Computed values

r²SCAN run on yttrium tantalum silicide (YTa2Si2) (space group I4/mmm) finished: field gradient Vzz (Si) = 1.18 ×10²¹ V/m², field gradient's asymmetry (Si) = 0.00